Within PBEsol on HSE06 geometries, a nearest-neighbor F_O–In_Sn pair in rutile O2Sn in P4_2/mnm (charge +1, spin 1/2, about Cs symmetry, nucleus: Sn with 5 O at 2.00 to 2.06 Å and 1 F at 2.17 Å, 3.91 Å from the atom with the most spin) is found to have a Voronoi atomic spin population ρ of -0.001 electrons.

The band of the rock of CH3 bonded to N (the highest in wavenumber of 3 such; one mode per cell) at the reacting site before the step SiMe3* → SiMe2* + Me* (earlier: SiMe3(NMe2) dissociates at its bond to NMe2) on clean Ir(111) (1.0 nm² cell) was studied in r2SCAN+rVV10 (remark: such values missed their lab check in r2SCAN+rVV10), where its harm. freq. equals 1192 cm-1 and its harmonic wavenumber ν̃ of the deuterated analogue (D instead of H) equals 1050 cm-1.

Within DFT-r2SCAN, a free-standing 0.45 nm diameter [100] nanowire of TiSi2 in Cmcm (4 atoms per repeat, as TiSi3) (remark: not checked against measurements; partly reconstructed from the ideal cut; magnetic here, unlike the bulk, perhaps spuriously) is found to have a per-atom excess energy E_exc vs. bulk (0 K, extra atoms vs. diamond Si) of 1.655 eV atom⁻¹ and an excess energy normalized by nominal surface area (T = 0 K, extra atoms referred to diamond-phase Si) of 2.11 J/m2.

Within optB88-vdW//rev-vdW-DF2, TaCl5 adsorbed on Si-terminated TaSi2(10-12) precovered with 6.5 I per nm² (1.53 nm² cell) (remark: the same calculation in rev-vdW-DF2 missed its lab check on clean surfaces; the surface itself rearranges; an adsorbed state may be short-lived; the search may have missed a lower arrangement of the layer) is found to have a ΔE_ads (negative for stable adsorption) of -0.70 eV.

polar orthorhombic (Pca21) ZrO2 with Nd on 6.25% of the cation sites and compensating vacancies on 1.56% of the O sites ((111) film at 0% biaxial strain, one quasi-random Zr30Nd2O63 cell, uniform polarization reversal with oxygen crossing the cation planes, through Pbcm) was studied in HSE06 on r2SCAN+rVV10 geometries (remark: not checked against measurements), where its barrier height for polarization switching equals 154.7 meV per formula unit.

Within r2SCAN+rVV10 with HSE06 band edges + a hydrogenic model with r2SCAN's band mass, the point defect Ag_i in B1 PbSe (remark: a lower state may be missing; spin-orbit coupling matters here, and is left out; less sure for a partly filled d or f shell; this method missed its lab check) is found to have a donor level (+/0) above Ev of 0.72 eV and a donor level (+/0) below Ec of 0.00 eV.

Within RPBE//rev-vdW-DF2, MoCl5* on Si-terminated tetragonal MoSi2(112) with I* preadsorbed at 5.6 nm⁻² (1.24 nm² cell) (remark: the same calculation in rev-vdW-DF2 missed its lab check on clean surfaces; the surface itself rearranges; the layer rearranges into a higher form than its reference, and a lower one may exist; the search may have missed a lower arrangement of the layer) is found to have a ΔE_ads (negative for stable adsorption) of 0.84 eV.

Within DFT-r2SCAN, the 13 O atoms (those within 4 Å of the defect) at interstitial H (charge -1; as H on metal; nearest metals In at 1.8 Å, In at 2.0 Å, In at 3.0 Å, In at 3.4 Å and Ga at 3.5 Å) in amorphous In-Ga-O with In:Ga = 2:1 (remark: not checked against measurements; a learned potential made the glass; usually not the lowest form at this charge; includes a lasting rearrangement of the glass; without the cell's charged background, about 0.2 eV higher per unit of positive charge) is found to have a mean O 1s binding energy shift in the initial-state approximation, relative to the same atoms without the defect of -0.08 eV.

a bilayer of SnSSe (S-Sn-Se from the bottom) on SnS2 sliding from AbC AcB to AbC BaC stacking (sites lettered from the bottom, anions in capitals, strained to a common lattice) was studied in rev-vdW-DF2 (remark: not checked against measurements), where its unit-cell parameter equals 3.715 Å, its change in the electrostatic potential offset (upper vacuum plateau minus lower) equals -53.9 mV and its magnitude of ΔP_2D/2 on switching (out-of-plane dipole per unit area) equals 0.239 pC/m.

the surface reaction Ru(CH2CHCHCH2)(CO)3_ads → Ru(CH2CHCHCH)(CO)3_ads + H_ads on Ru(0001) with 1.9 × 10¹⁴ cm⁻² of preadsorbed CH2CHCHCH2 (1.59 nm² cell) was studied in harmonic transition-state theory on r2SCAN+rVV10//rev-vdW-DF2 (remark: the same calculation in rev-vdW-DF2 missed its lab check on clean surfaces' barriers; may be too fast, as any rise to the separated fragments isn't counted), where its decadic logarithm of the reactive sticking coefficient at 300 °C in the absence of blocking by the layer equals 0.0.

Within DFT-r2SCAN, V substituting for Si at the vacancy-type Frank partial dislocation in Si in Fd-3m (Burgers vector 1/3⟨111⟩, line along ⟨110⟩, fault plane (111), core structure: 5/7 ring, with every atom fourfold, one defect per 15.4 Å of line) is found to have a nearest-neighbour distance of V in the bulk, charge state -1 of 2.43 Å, a Löwdin atomic charge on V in the bulk (q = -1) of 0.72 e and a Hirshfeld moment on the V atom in the bulk crystal (q = -1) of 1.90 μB.

Within DFT-PBEsol, the band of the bend of OH bonded to Si (mixed with the motion of the slab's own bonds; the higher in wavenumber of 2 such; one mode per cell) at the reacting site before the step O-H* + SiPh(OMe)3 → O-SiPh(OMe)2* + MeOH on amorphous SiO2 with 4.1 OH per nm² (1.5 nm² cell) (remark: not checked against measurements; one small patch, and a learned potential made the glass; less sure, as it couples to atoms that were held; rough, from few k-points) is found to have an in-plane IR intensity per cell (x + y) of 280 km/mol.

Within RPBE, RuAl (CsCl prototype), Σ3 (111)[1-10] symmetric tilt grain boundary, Sn on Al site (one solute atom per 0.62 nm²) (remark: not checked against measurements; the fracture surfaces are metastable) is found to have a Rice-Wang change in work of separation per solute atom, solute at its most stable site on either fracture surface (negative if embrittling) of -1.34 eV.

The point defect Sb_Ga in zinc-blende GaP (charge -1, spin 1/2, about C3v symmetry, nucleus: P with 4 Ga at 2.36 to 2.37 Å, 6.65 Å from the atom with the most spin, mean of 3 alike) was studied in DD-PBE0 on HSE06 geometries, where its Voronoi atomic spin population ρ equals 0.010 electrons.

the third transition state in the aqueous oxidation of the Si-Ge bond of SiH(OH)2-GeH3 (a cluster model of SiGe) by H2O2 with HCl (3 further explicit waters, etchant at 1 mol/L, its parts already together, multistep oxidation; at this point: Ge-O forms, Si-Ge breaks, O-O breaks and H transfer) was studied in B3LYP-D4/C-PCM, where its Si–Ge distance to the leaving group equals 2.508 Å and its absolute value of the imaginary frequency equals 409 cm-1.

A surface O atom (bonded to 2 Hf, and to Al of the adsorbate; level with the adsorbate-free surface's top heavy atom) beside intact adsorbed AlMe2(OiPr) on bare monoclinic HfO2(-111) (coverage 0.76 per nm²) was studied in PBEsol ΔSCF on r2SCAN+rVV10 geometries (remark: its lab check passed, but had no case like this), where its EB(O 1s) (adsorbate-free surface E_vac = 0, calibrated to one experimental line) equals 535.48 eV and its binding energy offset of the oxygen 1s photoemission peak from the substrate's own peak equals -0.17 eV.

Within rev-vdW-DF2, outward diffusion of F at the W(100) surface (1.2 F atoms/nm², from its most stable site up to 2.15 Å deep to that on the surface) (remark: not checked against measurements) is found to have an overall classical barrier height (ZPE excluded) of 0.36 eV, a zero-point energy (ZPE) contribution to the activation barrier of 0.02 eV and a pre-exponential factor at 300 °C of 1e+12 s⁻¹.

Within transition-state theory on r2SCAN+rVV10 with PBEsol's prefactor, a single Sb adatom on Ti(0001) (remark: this method missed its lab check on barriers; only a scale, as the barrier is under 3 kT) is found to have a hop frequency per pathway in the easiest direction at 250 °C of 2.2e+11 s⁻¹ and a hop frequency per pathway in the easiest direction at 400 °C of 3.5e+11 s⁻¹.

A surface Cu atom (bonded to 8 Cu, and to N of the adsorbate; 0.1 Å above the adsorbate-free surface's top heavy atom; one of 4 alike) beside adsorbed atomic N on clean Cu(100) (coverage 0.99 per nm²) was studied in r2SCAN+rVV10, where its shortest Cu–Cu bond equals 2.48 Å, its longest Cu–Cu bond length equals 2.62 Å and its Cu–N(ads) bond length equals 1.89 Å.

the aqueous equilibrium [Pd(CH3N5)(OH)(H2O)2]⁺ ⇌ [Pd(CH2N5)(OH)(H2O)2] + H⁺ (ligand, in any protonation state: 5-aminotetrazolate) was studied in ωB97M-V/SMD//B3LYP-D4 with 12 explicit outer waters plus a DLPNO-CCSD(T) correction found without them (remark: the same calculation in ωB97M-V/SMD missed its lab check; the method's mean absolute error on like measurements is 1.9 log units), where its acid dissociation constant (pKa) at 25 °C equals 4.3.

Within DFT-r2SCAN, diamond (Fd-3m) with 3.12% of the C atoms replaced by In (5.5×10²¹ cm⁻³) (periodic array of neutral dopants, at the undoped r2SCAN lattice, no spin-orbit coupling) (remark: not checked against measurements; its carriers are neither clearly free nor bound; the valence band edge is ill-defined) is found to have a ΔE on doping of the lowest split VBM level of -1.225 eV, a spectral weight of the lowest VBM-derived level of 48 %, a doping-induced shift of the second-lowest VBM-derived level of 1.484 eV and a share of the valence-band-edge spectral weight in the second-lowest split level of 40 %.

Within DFT-r2SCAN, an In atom (bonded to 5 O; 2.91 Å from the defect) at an O vacancy (charge +2; the missing O was bonded to 3 Ga; nearest metals Ga at 1.6 Å, Ga at 2.0 Å, Ga at 2.1 Å, In at 2.9 Å and Ga at 3.6 Å) in amorphous In-Ga-O with In:Ga = 1:5 (remark: not checked against measurements; a learned potential made the glass; without the cell's charged background, about 0.2 eV higher per unit of positive charge; with the core hole its sign may differ) is found to have an initial-state In 1s core-level binding energy shift relative to the In average in the defect-free film of 0.22 eV and an initial-state chemical shift of the In 1s XPS binding energy from the same atom's defect-free value of 0.31 eV.

perovskite SrTiO3 with 4 Ba for Sr in 8 formula units (one quasi-random cell, (110) film at 0% biaxial strain, space group Cc, pseudocubic axes a ≤ b, single domain at 0 K and fixed strain) was studied in DFT-PBEsol (remark: the same calculation in r2SCAN+rVV10 missed its lab check; for one orientation of the dopants; seems to include a switch that may be irreversible; the cell is polar, so this may be a frozen ferroelectric's response; omits the quantum motion that keeps real SrTiO3 non-polar), where its out-of-plane dielectric constant between fields of ±1 MV/cm equals 341, its out-of-plane ΔP at 1 MV/cm (stiffer polarity) equals 6.00 μC cm⁻² and its out-of-plane energy storage density at 1 MV/cm (stiffer polarity) equals 2.80 J/cm³.

Within RPBE, diffusion of the pair of substitutional Si and a vacancy on Rh sites along the Σ5 (310)[001] symmetric tilt grain boundary in CsCl-type RhAl (remark: not checked against measurements; a path might leave an antisite behind) is found to have a [1-30] migration barrier of 4.28 eV, a lowest-direction migration energy relative to bulk of -1.67 eV and a migration barrier in the easiest direction minus the bulk's, plus the segregation energy of -4.00 eV.

An O atom (bonded to 1 In, 2 Ga and 1 Zn; 3.22 Å from the defect) at an O vacancy holding one H (charge +1; as H on metal; the missing O was bonded to 1 In and 2 Ga; nearest metals Ga at 1.7 Å, In at 2.7 Å, Ga at 2.9 Å, Ga at 3.0 Å and Zn at 3.1 Å) in amorphous In-Ga-Zn oxide (In:Ga:Zn = 1:2:1) was studied in LAK on r2SCAN geometries (remark: such values missed their lab check; a learned potential made the glass), where its ¹⁷O C_Q equals 1.54 MHz.

Within HSE06-D3(BJ)//r2SCAN+rVV10, the etch step (*N)2(*NH)SiF + HF(g) + H2O(g) → (*N)(*NH)SiF2 + *NH + H2O(g) (HF breaking the Si-N back bond (to *N), with H2O as the proton's relay) on β-Si3N4(0001) with 6.0 NH2 and 6.0 NH per nm² (1.50 nm² cell) (remark: not checked against measurements; a better way to the gas may need less) is found to have a desorption energy of the volatile product of 0.44 eV.

adsorbed AlH2(N(CH3)2) on NiAl(100) with Al termination was studied in optB88-vdW//rev-vdW-DF2 (remark: the same calculation in rev-vdW-DF2 missed its lab check), where its ΔE_ads (negative for stable adsorption) equals -3.07 eV and its energy of formation from Al(s), CH4(g), NH3(g) and H2(g) equals -0.92 eV.

SiH2I on δ-Ni2Si(100) in the b < a < c setting, Ni-terminated, precovered with PF3 (2.9 nm⁻²) (1.05 nm² cell) was studied in optB88-vdW//rev-vdW-DF2 (remark: the same calculation in rev-vdW-DF2 missed its lab check on clean surfaces; the layer rearranges into a higher form than its reference, and a lower one may exist; a pose with a barely broken bond is lower; an adsorbed state may be short-lived), where its ΔΔE_ads vs. clean surface (positive = weaker binding) equals 0.24 eV.

Within r2SCAN on PBEsol geometries, Ti48Si12N40 (amorphous) (melt-quenched) (remark: a learned potential made the glass) is found to have a Ti share of the Fermi-level PDOS (approx.) of 90 %, a Si share of the Fermi-level PDOS (approx.) of 3 % and a N share of the Fermi-level PDOS (approx.) of 7 %.

Niobium diffusion by exchange with a vacancy in Al2Cu in I4/mcm (on Al's site, paired with a vacancy of Al) was studied in DFT-r2SCAN (remark: not checked against measurements), where its solute–vacancy binding energy (positive = attractive) equals 0.90 eV.

A primary Mo recoil in MoS2 (2H polytype, bonded to 6 S, 150-atom cell at 0 K, at r2SCAN+rVV10's lattice, kicked about 3° off [10-10], 65° from pointing at a bonded neighbour, on a line that passes 1.4 Å from the Mo atom 2.8 Å ahead, one trajectory after a recoil of 51.4 eV) was studied in r2SCAN molecular dynamics, where its displacement of the primary knock-on atom from its lattice site at 763.47 fs equals 4.74 Å and its displacement of the primary knock-on atom from its lattice site at 1144.77 fs equals 4.03 Å.

Within transition-state theory with Eckart tunneling on PW6B95-D3(BJ)//ωB97X-D3(BJ), the vapor-phase protolysis MoO2F2 + (CH3)2NNH2 -> MoO2(CH3N(CH3)NH)F + HF (remark: the same calculation in ωB97M-V missed its lab check on rates) is found to have a common logarithm of the high-pressure limiting rate coefficient in cm³ molecule⁻¹ s⁻¹ at 100 °C of -16.0, a common logarithm of the high-pressure limiting rate coefficient in cm³ molecule⁻¹ s⁻¹ at 200 °C of -15.9, a common logarithm of the high-pressure limiting rate coefficient in cm³ molecule⁻¹ s⁻¹ at 300 °C of -15.8 and a common logarithm of the high-pressure limiting rate coefficient in cm³ molecule⁻¹ s⁻¹ at 400 °C of -15.7.